DFT results

According to PBEsol, Sn8NiCoPd2 [No. 139] (remark: doubtful) has a ΔE_mix vs. P4/mmm PdNiSn4 and P4/mmm PdCoSn4 of 2.718 meV/atom.